DFT results

Formula; Symmetry; System; Theory; OH adsorption energy (HSE06) [eV]
Mo2Nb4K2O17; No. 164; (0001) face, slab: large; the study of adsorption in HSE06 (starting from r2SCAN's structures); 2.62